DFT results

triclinic C₁₄H₁₈Br₂N₂Pd (P1̄, no. 2) was studied in r2SCAN+rVV10, where its elastic constant (C11) equals 12.2 GPa, its elastic constant (C12) equals 10.4 GPa, its elastic constant (C13) equals 8.6 GPa, its elastic constant (C22) equals 25.9 GPa, its elastic constant (C23) equals 11.7 GPa and its elastic constant (C33) equals 21.5 GPa.
Within r2SCAN+rVV10, CuMnIn2Te4 (I-42m) is found to have a net magnetic moment of 0.53 μB per atom.
monoclinic Pd₈Pt₂In (C2/m, no. 12) was studied in DFT-r2SCAN, where its resistivity times mean free path along worst axis equals 12.0 ×10⁻¹⁶ Ω m².
orthorhombic Pr₃Ag₄Sn₄ (Immm, no. 71) was studied in DFT-r2SCAN, where its electrons per atom (filled shells, Sn 5p) equals 3.1 and its band centre from the Fermi level (filled shells, Sn 5p) equals -2.30 eV.